DFT results

Crystal & Symmetry & Case & Theory & Remark & Result \\
\hline
Mn3Ni2O8 & C2/m, #12 & (100) face, Ni-terminated, with 4 O beneath, from the bulk band edges & HSE06 & - & ionization potential 6.48 eV \\
CdRb2CsH5 & I4/mcm, #140 & Rb vacancy (VRb), μ_i fixed by the host's decomposition phases & r2SCAN with HSE06 band edges & further charges may be stable & formation energy with Fermi level in mid gap 1.45 eV \\